DFT results

r2SCAN meta-GGA run on amorphous In-Ga-Zn-O (In:Ga:Zn = 3:1:1), O atom (neighbours In at 2.08 Å (which has 6 O), In at 2.17 Å (5 O), In at 2.18 Å (4 O); 2.82 Å from the defect) at an O vacancy (charge 0; the missing O was bonded to 3 In; nearest metals In at 1.9 Å, In at 1.9 Å, In at 2.0 Å, Ga at 3.5 Å and In at 3.8 Å) (remark: such values missed their lab check; a learned potential made the glass) finished: C_Q (e²qQ/h) of ¹⁷O = 5.28 MHz, η (EFG) = 0.60
LAK on r2SCAN geometries run on amorphous InGaZnO4 cooled from the melt at 270 K/ps, O atom (bonded to 3 Ga; 2.94 Å from the defect) at an O vacancy holding two H (charge 0; as two H on metals; the missing O was bonded to 2 Ga and 1 Zn; nearest metals Zn at 1.8 Å, Ga at 2.0 Å, Ga at 2.2 Å, In at 3.6 Å and Zn at 3.7 Å) (remark: such values missed their lab check; a learned potential made the glass; includes a lasting rearrangement of the glass) finished: C_Q (e²qQ/h) of ¹⁷O = 5.93 MHz
HSE06 on r2SCAN geometries run on amorphous ternary oxide containing indium and zinc in a mole ratio of 1 to 3, O atom (bonded to 2 In and 2 Zn; 3.63 Å from the defect) at an O vacancy holding two H (charge 0; as two H on metals; the missing O was bonded to 2 In and 2 Zn; nearest metals Zn at 1.9 Å, Zn at 2.3 Å, In at 2.4 Å, In at 2.6 Å and Zn at 2.7 Å) (remark: such values missed their lab check; a learned potential made the glass; includes a lasting rearrangement of the glass) finished: C_Q (e²qQ/h) of ¹⁷O = -1.50 MHz
LAK on r2SCAN geometries run on amorphous In-Ga-Zn-O (In:Ga:Zn = 2:1:1), O atom (bonded to 2 In and 2 Zn; to 1 In and 3 Zn without the defect; 3.00 Å from the defect) at interstitial H (charge -1; as H on metal; nearest metals Zn at 1.6 Å, Zn at 1.7 Å, In at 2.6 Å, Ga at 2.9 Å and Zn at 3.2 Å) (remark: such values missed their lab check; a learned potential made the glass; usually not the lowest form at this charge; includes a lasting rearrangement of the glass; the sign means little, as η is near 1) finished: C_Q (e²qQ/h) of ¹⁷O = -1.84 MHz